Relaxed structures from a DFT study of the As vacancy at the perfect screw dislocation in GaAs (F-43m)

They can include metastable forms and reference structures, such as a clean host or a free molecule. Learned potentials proposed many of the starting structures, and made any amorphous part.

The defect in the dipole's cell (As287Ga288, charge -3), relaxed in r2SCAN:
575
Lattice="21.2493 -19.6576 2.0034 20.655 19.6576 -2.0062 0 0 16.0337" pbc="T T T"
Ga 30.116 10.245 -0.954
As 13.841 9.346 -0.767
Ga 13.834 6.887 -0.699
As 27.789 9.457 -0.748
As 25.485 6.175 -0.571
Ga 16.154 10.179 -0.607
Ga 23.13 10.259 -0.565
As 16.149 12.636 -0.564
Ga 25.433 13.562 -0.577
As 18.514 6.12 -0.521
Ga 20.826 6.961 -0.498
As 20.814 9.418 -0.533
As 23.115 12.716 -0.497
Ga 18.458 13.477 -0.467
As 18.425 15.929 -0.311
Ga 20.724 16.782 -0.276
Ga 40.672 0.395 0.041
As 20.613 19.23 -0.011
Ga 33.246 0.293 0.115
Ga 5.709 0.474 0.11
Ga 14.13 -2.955 0.378
As 5.674 2.926 0.387
Ga 28.05 -2.766 0.472
Ga 30.592 0.456 0.467
Ga 35.947 3.608 0.476
Ga 7.982 3.757 0.626
As 11.859 -3.862 0.746
As 33.637 2.772 0.683
As 7.988 6.211 0.723
As 30.406 -6.935 0.818
Ga 11.821 -6.279 0.798
Ga 31.298 6.968 0.92
Ga 10.327 6.947 1.037
As 10.334 9.411 0.96
As 31.298 9.427 1.003
As 9.467 -6.958 1.146
Ga 32.712 -6.119 1.163
Ga 29.003 3.779 1.248
As 28.965 6.218 1.204
Ga 12.663 10.19 1.182
As 32.686 -3.594 1.252
As 12.73 2.786 1.298
As 15.02 6.09 1.35
Ga 26.628 10.288 1.297
Ga 24.318 6.996 1.438
As 17.327 9.379 1.415
As 24.307 9.455 1.422
As 26.624 12.75 1.379
Ga 14.979 13.468 1.422
Ga 7.046 -2.763 1.543
Ga 15.036 3.627 1.492
As 22.004 6.157 1.512
Ga 17.334 6.921 1.459
Ga 19.64 10.217 1.473
As 19.625 12.673 1.531
Ga 21.937 13.516 1.534
As 4.738 -3.637 1.605
Ga 35.035 -2.857 1.585
As 26.702 2.897 1.553
Ga 22.031 3.699 1.64
As 10.697 -0.555 1.657
As 19.728 2.853 1.655
As 21.896 15.968 1.697
Ga 26.772 0.424 1.82
As 24.456 -0.383 1.938
As 34.831 -0.422 1.937
Ga 12.95 0.361 1.865
Ga 19.835 0.402 1.928
As 17.553 -0.454 1.972
Ga 2.238 0.433 2.026
Ga 37.171 0.385 2.04
As 6.898 -0.326 2.059
As 19.982 -16.811 2.309
Ga 22.291 -15.962 2.315
As 22.224 -3.682 2.272
Ga 17.587 -2.904 2.258
Ga 24.527 -2.824 2.3
As 22.277 -13.504 2.449
As 19.939 -6.986 2.439
Ga 22.248 -6.137 2.435
As 15.292 -3.758 2.392
As 37.159 2.824 2.421
Ga 4.523 3.723 2.408
Ga 17.62 -12.746 2.508
Ga 24.591 -12.664 2.517
As 24.594 -10.203 2.541
Ga 19.94 -9.444 2.494
Ga 15.294 -6.206 2.535
As 15.305 -13.581 2.622
As 17.627 -10.286 2.553
As 26.916 -6.896 2.591
As 29.275 -3.626 2.595
Ga 26.906 -9.352 2.668
Ga 10.633 -2.881 2.676
As 9.169 3.062 2.682
Ga 12.975 -9.465 2.775
As 12.983 -7.02 2.791
Ga 29.247 -6.092 2.772
Ga 32.483 3.688 2.765
Ga 9.006 0.651 2.947
As 32.475 6.145 2.873
Ga 30.075 0.634 2.995
As 11.521 6.121 3.103
Ga 30.12 10.281 3.058
As 33.916 -7.008 3.172
Ga 8.298 -6.071 3.215
Ga 11.533 3.653 3.199
As 13.833 9.387 3.239
Ga 31.553 -2.867 3.347
As 30.138 3.045 3.267
Ga 13.841 6.923 3.308
Ga 27.799 7.01 3.258
As 27.795 9.47 3.271
As 8.316 -3.603 3.394
As 25.484 6.183 3.435
Ga 16.153 10.196 3.399
Ga 23.13 10.257 3.443
As 16.142 12.653 3.441
Ga 25.433 13.558 3.428
Ga 25.511 3.723 3.54
As 18.513 6.118 3.487
Ga 20.825 6.959 3.507
As 20.814 9.416 3.476
As 23.117 12.712 3.512
Ga 18.455 13.488 3.542
As 36.208 -3.736 3.568
As 16.236 2.818 3.554
Ga 18.54 3.66 3.622
Ga 38.512 -2.897 3.713
Ga 3.545 -2.833 3.672
As 23.201 2.89 3.663
As 18.423 15.942 3.7
Ga 20.727 16.79 3.739
As 14.044 -0.487 3.94
As 27.94 -0.328 3.889
Ga 16.328 0.374 3.908
Ga 23.284 0.438 3.916
As 3.368 -0.394 4.001
As 20.992 -0.416 3.964
As 38.424 -0.448 3.979
Ga 40.72 0.397 4.032
As 20.626 19.238 4.021
Ga 5.646 0.428 4.084
Ga 33.916 0.369 4.111
Ga 21.047 -2.865 4.241
As 23.462 -16.773 4.298
As 18.75 -3.72 4.283
Ga 18.815 -16.001 4.352
Ga 18.77 -6.173 4.434
As 25.705 -3.632 4.373
Ga 14.09 -2.924 4.37
Ga 28.01 -2.762 4.436
As 31.681 -0.555 4.379
As 5.708 2.903 4.388
As 18.8 -13.543 4.489
As 25.755 -13.476 4.527
Ga 21.113 -12.701 4.466
As 21.11 -10.243 4.501
Ga 23.424 -9.399 4.531
As 16.463 -7.014 4.532
As 23.419 -6.94 4.466
Ga 35.972 3.638 4.488
Ga 16.463 -9.466 4.573
Ga 25.732 -6.091 4.552
Ga 14.146 -12.739 4.668
Ga 28.066 -12.638 4.7
As 14.15 -10.288 4.737
As 28.071 -10.188 4.697
As 11.764 -3.64 4.731
As 33.67 2.796 4.667
Ga 8.006 3.824 4.677
As 7.984 6.253 4.743
As 30.414 -6.97 4.835
Ga 11.778 -6.11 4.789
Ga 30.404 -9.425 4.92
Ga 31.284 6.975 4.934
As 10.339 9.402 4.973
As 31.29 9.433 5.01
Ga 10.335 6.941 5.053
As 9.465 -6.914 5.163
Ga 32.763 -6.285 5.18
As 32.808 -3.871 5.243
As 28.96 6.196 5.243
Ga 12.665 10.176 5.229
As 12.733 2.749 5.295
Ga 28.952 3.737 5.341
Ga 26.62 10.307 5.305
Ga 9.089 0.473 5.442
As 15.019 6.085 5.352
Ga 24.311 6.994 5.449
As 17.325 9.383 5.42
As 24.305 9.454 5.431
As 26.621 12.762 5.392
Ga 14.98 13.448 5.45
Ga 7.065 -2.794 5.544
Ga 15.022 3.617 5.498
As 21.996 6.156 5.52
Ga 17.331 6.922 5.467
Ga 19.641 10.221 5.48
As 19.628 12.679 5.538
Ga 21.943 13.523 5.542
As 4.747 -3.651 5.611
Ga 35.074 -2.943 5.601
As 26.645 2.927 5.573
Ga 22.02 3.698 5.649
As 19.715 2.851 5.664
As 21.91 15.979 5.708
Ga 26.728 0.481 5.839
Ga 12.81 0.284 5.882
Ga 19.785 0.398 5.919
As 17.499 -0.453 5.955
As 35.126 -0.502 5.999
As 6.861 -0.375 6.013
As 24.429 -0.377 5.961
Ga 2.276 0.427 6.074
Ga 37.365 0.375 6.062
As 19.998 -16.811 6.318
Ga 22.303 -15.968 6.327
As 22.21 -3.681 6.285
Ga 17.558 -2.901 6.255
Ga 24.51 -2.819 6.315
Ga 22.241 -6.136 6.446
As 15.262 -3.745 6.386
As 37.186 2.813 6.418
Ga 4.54 3.71 6.394
As 22.285 -13.51 6.459
Ga 17.629 -12.732 6.518
Ga 24.599 -12.672 6.53
Ga 19.939 -9.437 6.505
As 19.932 -6.98 6.451
Ga 15.279 -6.193 6.535
As 15.315 -13.56 6.634
As 17.627 -10.275 6.565
As 24.59 -10.214 6.551
As 26.9 -6.93 6.595
As 29.226 -3.658 6.561
As 9.159 2.803 6.609
Ga 26.907 -9.386 6.678
As 12.96 -6.992 6.749
Ga 12.963 -9.444 6.758
Ga 29.22 -6.113 6.762
Ga 32.434 3.643 6.795
Ga 10.653 -2.809 6.864
As 31.643 -0.596 6.94
As 10.753 -0.396 6.88
As 32.459 6.113 6.869
Ga 31.566 -3.023 7.137
As 11.505 6.063 7.109
Ga 30.113 10.275 7.069
As 33.917 -7.033 7.242
Ga 8.29 -6.042 7.24
Ga 11.464 3.576 7.161
As 30.115 2.885 7.3
Ga 13.827 6.874 7.317
Ga 27.777 7.041 7.258
As 13.839 9.335 7.253
As 27.783 9.486 7.276
As 8.315 -3.585 7.438
As 25.472 6.188 7.449
Ga 16.15 10.177 7.414
Ga 25.441 13.57 7.443
As 18.511 6.115 7.496
Ga 20.824 6.956 7.52
As 20.814 9.415 7.485
Ga 23.131 10.259 7.453
As 16.145 12.635 7.461
As 23.121 12.718 7.522
As 36.213 -3.761 7.612
As 16.225 2.803 7.569
Ga 18.525 3.655 7.636
Ga 25.487 3.731 7.586
Ga 18.454 13.479 7.554
Ga 38.507 -2.906 7.735
Ga 3.569 -2.827 7.685
As 23.18 2.89 7.678
As 18.419 15.933 7.717
Ga 20.721 16.784 7.746
As 27.765 -0.394 7.92
Ga 33.782 0.314 7.927
Ga 16.35 0.351 7.95
Ga 23.22 0.438 7.919
As 14.09 -0.492 7.971
As 3.494 -0.382 8.028
As 20.931 -0.419 7.97
As 20.62 19.231 8.034
As 38.434 -0.463 8.062
Ga 40.715 0.393 8.072
Ga 21.021 -2.868 8.249
Ga 5.832 0.46 8.158
As 23.473 -16.776 8.313
As 18.722 -3.718 8.288
Ga 29.961 0.577 8.269
Ga 18.829 -15.993 8.36
Ga 18.751 -6.171 8.443
As 25.687 -3.658 8.374
Ga 14.089 -2.923 8.396
Ga 27.996 -2.813 8.448
As 5.697 2.907 8.408
As 18.806 -13.539 8.495
As 25.766 -13.486 8.54
Ga 21.116 -12.702 8.471
As 21.108 -10.246 8.507
Ga 23.42 -9.407 8.539
As 16.441 -7.008 8.54
As 23.409 -6.952 8.473
Ga 35.963 3.604 8.475
Ga 16.447 -9.463 8.581
Ga 25.72 -6.109 8.555
As 33.657 2.736 8.646
Ga 8.037 3.637 8.62
Ga 14.128 -12.737 8.674
Ga 28.08 -12.653 8.742
As 14.126 -10.274 8.737
As 28.076 -10.199 8.722
As 8.015 6.124 8.745
As 30.401 -6.963 8.831
Ga 11.81 -6.192 8.808
As 11.811 -3.778 8.793
Ga 30.408 -9.424 8.927
Ga 31.292 6.964 8.939
Ga 10.333 6.918 9.05
As 10.334 9.386 8.977
As 31.294 9.423 9.015
As 9.468 -6.93 9.167
Ga 32.71 -6.168 9.185
As 32.705 -3.705 9.25
As 28.947 6.253 9.233
Ga 12.661 10.168 9.209
As 12.688 2.722 9.31
Ga 28.967 3.828 9.298
Ga 26.617 10.277 9.328
As 15.005 6.065 9.368
As 17.32 9.367 9.433
As 24.297 9.445 9.444
As 26.611 12.733 9.405
Ga 14.986 3.591 9.504
As 21.995 6.147 9.536
Ga 17.319 6.905 9.475
Ga 24.309 6.989 9.468
Ga 19.634 10.21 9.489
As 19.621 12.667 9.549
Ga 14.967 13.464 9.45
Ga 21.932 13.512 9.55
As 4.769 -3.629 9.632
Ga 35.017 -2.917 9.601
Ga 7.089 -2.732 9.59
As 26.671 2.908 9.572
As 19.711 2.845 9.681
Ga 22.018 3.689 9.674
As 21.892 15.964 9.716
As 10.552 -0.68 9.883
Ga 12.776 0.259 9.894
Ga 26.603 0.44 9.88
As 17.496 -0.456 10.014
As 34.849 -0.49 9.99
As 24.338 -0.395 9.972
Ga 2.262 0.424 10.045
Ga 19.793 0.395 9.972
Ga 37.166 0.358 10.064
As 7.005 -0.303 10.165
As 19.998 -16.812 10.33
Ga 22.306 -15.965 10.337
As 22.197 -3.693 10.286
Ga 17.563 -2.904 10.285
Ga 24.493 -2.833 10.314
As 15.265 -3.746 10.412
As 37.145 2.805 10.431
Ga 4.54 3.712 10.429
As 22.282 -13.508 10.467
Ga 17.618 -12.745 10.521
Ga 24.597 -12.675 10.533
Ga 19.931 -9.446 10.51
As 19.924 -6.99 10.454
Ga 22.232 -6.144 10.451
As 29.254 -3.642 10.549
As 15.304 -13.584 10.626
As 17.619 -10.286 10.566
As 24.591 -10.214 10.557
As 26.905 -6.917 10.6
Ga 15.278 -6.193 10.56
Ga 26.904 -9.371 10.682
Ga 12.967 -9.454 10.788
As 12.965 -7.008 10.796
Ga 29.228 -6.098 10.763
Ga 30.13 0.549 10.787
As 9.175 2.968 10.761
Ga 32.473 3.636 10.791
Ga 10.642 -2.848 10.876
As 32.478 6.105 10.87
As 11.521 6.098 11.128
Ga 30.115 10.249 11.077
As 33.913 -7.036 11.196
Ga 8.28 -6.086 11.241
Ga 31.539 -2.8 11.209
As 30.14 2.962 11.231
Ga 11.514 3.623 11.206
Ga 9.164 0.581 11.324
Ga 13.836 6.908 11.328
Ga 27.8 6.99 11.305
As 13.83 9.374 11.265
As 27.79 9.449 11.301
Ga 16.148 10.188 11.418
Ga 25.422 13.546 11.444
As 8.307 -3.639 11.451
As 18.5 6.102 11.505
As 25.481 6.174 11.465
Ga 20.814 6.947 11.528
As 20.806 9.405 11.493
Ga 23.121 10.247 11.463
As 16.137 12.646 11.462
As 23.107 12.702 11.529
As 36.181 -3.739 11.61
As 16.205 2.791 11.573
Ga 18.515 3.642 11.647
Ga 25.521 3.715 11.581
Ga 18.448 13.485 11.559
Ga 38.48 -2.898 11.737
Ga 3.544 -2.838 11.682
As 23.208 2.883 11.696
As 18.406 15.939 11.717
As 27.943 -0.297 11.823
Ga 20.709 16.786 11.751
As 13.936 -0.503 12.031
As 3.369 -0.399 12.032
As 20.993 -0.42 12.003
Ga 16.253 0.346 11.967
Ga 23.287 0.434 11.988
As 20.587 19.234 12.032
As 38.332 -0.456 12.054
Ga 33.68 0.259 12.129
Ga 5.65 0.424 12.102
Ga 40.652 0.388 12.066
As 23.474 -16.78 12.318
As 18.75 -3.725 12.3
Ga 21.048 -2.87 12.268
Ga 27.982 -2.72 12.348
As 31.469 -0.671 12.348
Ga 18.802 -16.01 12.363
As 25.696 -3.635 12.375
Ga 14.088 -2.931 12.419
As 5.705 2.9 12.425
As 18.793 -13.55 12.502
As 25.761 -13.485 12.544
Ga 21.107 -12.706 12.478
As 21.105 -10.246 12.514
Ga 23.42 -9.402 12.542
As 16.459 -7.021 12.546
As 23.416 -6.943 12.478
Ga 18.766 -6.178 12.454
Ga 35.933 3.603 12.498
Ga 16.458 -9.474 12.589
Ga 25.729 -6.091 12.554
Ga 14.142 -12.756 12.677
Ga 28.081 -12.669 12.702
As 14.146 -10.304 12.742
As 28.076 -10.21 12.706
As 33.64 2.736 12.689
Ga 8.002 3.829 12.693
As 30.41 -6.967 12.835
Ga 11.781 -6.192 12.842
As 11.79 -3.747 12.82
As 7.983 6.257 12.768
Ga 30.402 -9.426 12.927
Ga 31.294 6.941 12.942
As 10.337 9.412 12.987
As 31.294 9.4 13.022
Ga 10.334 6.948 13.061
As 9.453 -6.954 13.178
Ga 32.756 -6.276 13.189
As 32.791 -3.844 13.17
Ga 12.661 10.188 13.247
As 28.989 6.12 13.261
Ga 26.613 10.285 13.326
As 12.703 2.724 13.352
Ga 29.024 3.631 13.358
As 15.007 6.065 13.373
As 17.32 9.37 13.436
As 26.603 12.737 13.409
Ga 7.046 -2.824 13.547
Ga 15.012 3.592 13.523
As 21.994 6.151 13.54
Ga 17.322 6.908 13.484
Ga 24.309 6.985 13.472
As 24.298 9.444 13.45
Ga 19.635 10.212 13.496
Ga 14.977 13.457 13.465
As 4.728 -3.66 13.632
Ga 35.026 -2.904 13.64
As 26.693 2.896 13.599
As 19.623 12.67 13.551
Ga 21.935 13.515 13.556
As 19.72 2.846 13.681
Ga 22.026 3.696 13.672
As 21.894 15.97 13.717
Ga 8.969 0.597 13.817
Ga 19.8 0.395 13.949
Ga 26.9 0.452 13.901
As 17.519 -0.466 13.969
As 24.544 -0.37 14.005
As 34.823 -0.501 14.136
As 6.774 -0.405 14.089
Ga 12.834 0.299 14.083
Ga 37.133 0.339 14.133
Ga 2.23 0.432 14.073
As 19.976 -16.817 14.335
Ga 22.289 -15.973 14.337
As 22.236 -3.678 14.303
Ga 17.579 -2.912 14.283
Ga 24.541 -2.81 14.338
As 15.286 -3.767 14.406
As 37.135 2.796 14.445
Ga 4.522 3.728 14.409
As 22.278 -13.512 14.472
Ga 17.617 -12.748 14.532
Ga 24.594 -12.668 14.538
Ga 19.938 -9.442 14.52
As 19.941 -6.984 14.465
Ga 22.251 -6.134 14.462
As 15.304 -13.585 14.645
As 17.626 -10.287 14.578
As 24.591 -10.208 14.562
As 26.905 -6.916 14.601
Ga 15.29 -6.217 14.558
As 29.178 -3.631 14.556
Ga 26.91 -9.378 14.677
As 9.144 2.913 14.711
Ga 12.974 -9.495 14.781
As 12.981 -7.053 14.781
Ga 29.232 -6.111 14.771
Ga 32.451 3.659 14.824
Ga 10.618 -3.012 14.893
As 32.473 6.12 14.888
Ga 31.52 -3.238 15.097
As 10.684 -0.578 15.103
As 11.505 6.098 15.132
Ga 8.275 -6.104 15.249
Ga 11.478 3.628 15.204
As 33.909 -7.011 15.257
As 30.206 2.757 15.34
Ga 27.799 7.005 15.262
As 8.27 -3.65 15.448
As 36.194 -3.75 15.628
As 16.244 2.811 15.586
Ga 18.543 3.663 15.65
Ga 25.519 3.716 15.595
Ga 3.543 -2.828 15.691
As 23.206 2.886 15.691
Ga 38.491 -2.906 15.754
Ga 23.292 0.433 15.938
As 14.178 -0.51 16.017
As 3.414 -0.384 16.036
As 20.992 -0.417 15.98
As 28.166 -0.354 15.973
Ga 16.425 0.37 15.957
As 38.379 -0.461 16.06
As 23.458 -16.771 16.326
As 18.753 -3.722 16.306
Ga 21.051 -2.865 16.267
Ga 18.791 -16.014 16.375
As 25.736 -3.636 16.398
As 18.793 -13.553 16.512
Ga 21.107 -12.707 16.485
As 21.111 -10.247 16.522
As 23.428 -6.941 16.489
Ga 18.77 -6.176 16.46
As 25.757 -13.469 16.553
Ga 16.458 -9.474 16.598
Ga 23.425 -9.4 16.554
As 16.462 -7.02 16.556
Ga 25.743 -6.092 16.572
Ga 14.14 -12.748 16.693
Ga 28.062 -12.611 16.743
As 28.073 -10.162 16.73
As 14.142 -10.292 16.763
Ga 30.413 -9.404 16.941
